Crystal & Case & Method & Remark & Result \\
\hline
amorphous In-Ga-Zn-O (In:Ga:Zn = 2:1:1) & O atom (bonded to 3 In; 3.15 Å from the defect) at an O vacancy (charge 0; the missing O was bonded to 3 In and 1 Zn; nearest metals Zn at 1.7 Å, In at 1.8 Å, In at 2.2 Å, In at 2.6 Å and Zn at 3.5 Å) & LAK on r2SCAN geometries & such values missed their lab check; a learned potential made the glass & C_Q (e²qQ/h) of ¹⁷O 4.78 MHz \\
amorphous In-Ga-Zn-O (In:Ga:Zn = 4:2:3) & O atom (bonded to 2 In and 2 Zn; 3.38 Å from the defect) at an O vacancy holding one H (charge -1; as H on metal; the missing O was bonded to 1 In, 1 Ga and 2 Zn; nearest metals In at 1.4 Å, In at 2.1 Å, In at 2.1 Å, Zn at 3.0 Å and Ga at 3.4 Å) & HSE06 on r2SCAN geometries & such values missed their lab check; a learned potential made the glass; metals trap two of the electrons, and in HSE06 such forms are almost never as stable as charge +1 & C_Q (e²qQ/h) of ¹⁷O -1.96 MHz \\
a-InGaZnO4 cooled at a rate of 270 × 10¹² K/s & O atom (bonded to 1 Ga and 2 Zn at 1.83 to 2.02 Å), melt-quench model no. 7, without defects & r²SCAN & such values missed their lab check; a learned potential made the glass & C_Q (e²qQ/h) of ¹⁷O 4.43 MHz; quadrupolar asymmetry parameter η_Q 0.81 \\
amorphous In-Ga oxide (In:Ga = 1:5) & O atom (bonded to 3 Ga at 1.84 to 1.96 Å), defect-free, quenched sample 2 & r2SCAN with semicore states & such values missed their lab check; a learned potential made the glass & C_Q (e²qQ/h) of ¹⁷O 6.17 MHz \\
amorphous In-Ga-Zn-O (In:Ga:Zn = 5:1:6) & O atom (bonded to 3 In and 1 Zn at 1.93 to 2.41 Å), melt-quench model no. 4, without defects & HSE06 on r2SCAN geometries & such values missed their lab check; a learned potential made the glass; the sign means little, as η is near 1 & C_Q (e²qQ/h) of ¹⁷O -2.37 MHz \\
amorphous In-Ga-Zn-O (In:Ga:Zn = 10:1:1) & O atom (bonded to 4 In; 3.84 Å from the defect) at interstitial H (charge +1; as a hydroxyl; nearest metals In at 2.5 Å, In at 2.6 Å, In at 2.6 Å, In at 2.9 Å and In at 3.1 Å) & HSE06 on r2SCAN geometries & such values missed their lab check; a learned potential made the glass; the sign means little, as η is near 1 & C_Q (e²qQ/h) of ¹⁷O 2.40 MHz \\
amorphous In-Ga-Zn-O (In:Ga:Zn = 3:1:2) & O atom (bonded to 1 In, 1 Ga and 1 Zn at 1.83 to 2.21 Å), melt-quench model no. 1, without defects & LAK on r2SCAN geometries & such values missed their lab check; a learned potential made the glass & C_Q (e²qQ/h) of ¹⁷O 2.79 MHz \\
amorphous In-Ga-Zn-O (In:Ga:Zn = 2:1:2) & O atom (bonded to 2 In and 2 Zn at 1.93 to 2.22 Å), melt-quench model no. 3, without defects & r²SCAN & such values missed their lab check; a learned potential made the glass & C_Q (e²qQ/h) of ¹⁷O -1.45 MHz; quadrupolar asymmetry parameter η_Q 0.59 \\